Simulation summary

At the r²SCAN+rVV10 level, Zn4Se3S (Pmn21) shows a total magnetic moment per atom of 0.0 Bohr magnetons per atom.
According to r2SCAN, Zn2SiO5 (Imm2) has a formation enthalpy of -1.9 eV/atom.
At the PBEsol level, FeNi4 (I4/m) shows an electron-phonon resistivity at 300 K along the direction of highest conductivity of 2.25 μΩ cm, a mean current spin polarization ⟨P⟩ (e-ph scattering only) of 96 %, an absolute value of the average spin polarisation of the phonon-limited current of 96 % and a highest spin polarisation of the phonon-limited conductivity along any direction of 96 %.
According to Boltzmann equation in r²SCAN+rVV10, with Zn's mass set to 112.4, ZnIn2GeAs4 (I-42m) (temperature: 300, grain: 20, mass of: Zn, mass: 112.4) has a relative coherence contribution to the lattice thermal conductivity at 300 K (BTE, r2SCAN, one element's mass changed) of 0.77 %, a r2SCAN BTE 4ph share of heat-carrying phonon scattering at T = 300 K with mass substitution on one element of 11.3 %, a phonon mean free path at 50% cumulative lattice thermal conductivity at 300 K (BTE, r2SCAN, one element's mass changed) of 291.1 nm, a κL along a at 300 K (BTE, r2SCAN, one element's mass modified) of 12.27 W m⁻¹ K⁻¹, a b-axis lattice thermal conductivity at 300 K (BTE, r2SCAN) with the atomic mass of one element changed of 12.27 W m⁻¹ K⁻¹ and a phonon thermal conductivity in the c direction at 300 K from the BTE with r2SCAN force constants and one element assigned a different mass of 11.62 W m⁻¹ K⁻¹.
At the the Boltzmann equation for a metal (r²SCAN, scaled by Ziman's formula, with PBEsol's spin-orbit correction) level, TaNbC2 (R-3m) (spin-orbit: if heavy) shows an electrical resistivity due to phonon scattering at 77 K in the Ziman approximation, using r2SCAN with any correction for spin-orbit interaction of 3.25 μΩ cm.
According to AMSET without the carriers' screening of phonons (r²SCAN's bands fitted to HSE06's, with spin-orbit coupling), Ca4PBr5 (C2/m) (temperature: 300, bands: hse06, carriers: electrons, doping: 19) has an AMSET thermopower at n = 10¹⁹ cm⁻³ and T = 300 K of -277 μV/K, an n-type PF_max at 300 K calculated with AMSET of 3.1 μW/(cm K²), a maximum n-type power factor along the best axis at 300 K (AMSET) of 4.1 μW/(cm K²), a ratio of the maximum n-type power factor along the best axis to the worst-axis power factor at the same carrier concentration (AMSET, 300 K) of 1.8 and a ZT at optimal n-type doping (T = 300 K, assumed κL) of 0.08.
At the r2SCAN level, CuNbTe2 (P21/m) shows a cell volume per atom of 23 Å³/atom.
According to r²SCAN+rVV10, Sr4LaTe5 (I4/mmm) has a difference in reflectivity between polarization directions at a wavelength of 555 nm of 1 points.
According to Boltzmann equation in r²SCAN+rVV10, SrPb2O3 (Pnma) has a fractional contribution of intermode tunnelling to κph at T = 300 K from the phonon Boltzmann equation in r2SCAN of 4.14 %, a κL,max/κL,min at 300 K (r2SCAN, BTE) of 5.77, a worst-direction phonon thermal conductivity kph at 300 K (Boltzmann transport, r2SCAN) of 1.09 W m⁻¹ K⁻¹, a ⟨Γ/ω⟩ (phonon BTE, r2SCAN, 300 K) of 3.01 % and an average lattice thermal conductivity at 300 K (r2SCAN+rVV10) of 3.48 W m⁻¹ K⁻¹.
According to HSE06, on the structure from r²SCAN, MgMn2SnO6 (R3) has an ε_inf of 7.13.
According to Boltzmann equation in r²SCAN, LaGa2H2 (P-3m1) (remark: without scattering by electrons; metallic, and in good metals electrons carry most of the heat; the lattice part leaves out scattering by electrons, so may be too high) has a κL,max/κL,min at 300 K (r2SCAN, BTE) of 1.73, a worst-direction phonon thermal conductivity kph at 300 K (Boltzmann transport, r2SCAN) of 3.88 W m⁻¹ K⁻¹, a mean κ_lat at T = 300 K obtained by solving the phonon Boltzmann equation with r2SCAN force constants of 5.76 W m⁻¹ K⁻¹ and an average lattice thermal conductivity at 300 K for a grain size of 20 nm (r2SCAN) of 2.38 W m⁻¹ K⁻¹.
At the r²SCAN+rVV10 level, double perovskite Cs2NaHoCl6 (remark: 4f moments left out) shows a total magnetic moment per atom of 0.0 Bohr magnetons per atom.
At the isotropic Eliashberg theory in r²SCAN level, Li3Sc5O8 (R-3m) shows an isotropic Eliashberg Tc (r2SCAN, SOC-corrected where applicable) of 3.5 K.
According to r²SCAN+rVV10, Li4HgBi3(1 0 4) surface (P4/mmm) has a work function φ of 3.8 eV.
According to r2SCAN, SrZnH4 (I41/a) has a formation enthalpy of -0.4 eV/atom.
At the r2SCAN level, silver tetrachloroaluminate(1 0 0) surface (I-4) shows a surface energy σ of 0.1 J m-2.
According to Meep, on r²SCAN+rVV10, NaSrHg (Pnma) has a WGP extinction ratio at 365 nm of 6.1 dB and a transmission of the wire grid at 365 nm of 49 %.
According to a photodiode's simulation (drift-diffusion, with HSE06's gap and carriers and r²SCAN+rVV10's spectrum), RhSbS (P213) has a η × f_3dB of 0.00 GHz and a QE (λ = 980 nm) of 0.00 %.
According to r2SCAN, Heusler ScCu2Ga (Fm-3m) has an elastic shear modulus of 46 GPa and a Young's modulus of elasticity of 123 GPa.
According to r²SCAN+DMFT at 600 K with a fixed double counting, paramagnetic, with an assumed rate for phonons, Re12Fe17 (I-43m) has an electrical resistivity at 600 K from dynamical mean-field theory of 117 μΩ cm and a thermopower at 600 K from DMFT of 2.4 μV/K.
As measured, CaPtF6 (R-3) has a density of 4.86 g/cm³ (LiSbF6 type, powder). According to r2SCAN, calcium hexafluoroplatinate (R-3) has a ρ of 4.95 g/cm3, an energy relative to competing phases of -96 meV/atom and a cohesive energy (E_coh) of 4.22 eV/atom.
At the r2SCAN level, Mo6FeNi3N2 (P21) shows a cell volume per atom of 12 Å³/atom.
According to r²SCANh, Sr3Ga2O6 (I4/mmm) has a computed direct band gap of 3.41 eV, a computed E_gap with SO coupling of 2.66 eV, a ρ of 5.57 g/cm3 and an energy relative to competing phases of 16 meV/atom.
According to r²SCAN+U, with HSE06's ε∞, CuNiMnO4 (P4322) has a highest zone-centre vibrational frequency including the LO shift of 693 cm⁻¹.